Computed values

Calculations on a regular Si-Si bond with added 2 H near the interface of SiO2 on Si0.75Ge0.25(001) strained to Si (1.6 Å into the Si0.75Ge0.25 from interface 1) with r2SCAN (remark: one site in one model; shallow levels aren't counted; includes a wider rearrangement of the stack; its depth differs with its charge) yield an equilibrium defect charge state across the full band gap of Si₀.₇₅Ge₀.₂₅ of 0.00 e.